When the reaction O-SiCl3* + H2O → O-SiCl2(OH)* + HCl (co-reactant's ligand exchange; following O-H* + SiCl4 → O-SiCl3* + HCl; the grafted Si is bonded to one O of the surface) on amorphous SiO2 surface with an OH density of 4.1 nm⁻² (A = 1.45 nm² per surface cell) is calculated with transition-state theory on rev-vdW-DF2//r2SCAN+rVV10 (remark: r2SCAN+rVV10 missed its lab check on barriers; a higher saddle may lie on the way; one patch of a glass that a learned potential made), the base-10 logarithm of the rate constant (s⁻¹) at 300 °C, with the adsorbed state as the initial state is 4.1 and the base-10 logarithm of the rate constant (s⁻¹) at 400 °C, with the adsorbed state as the initial state is 5.0.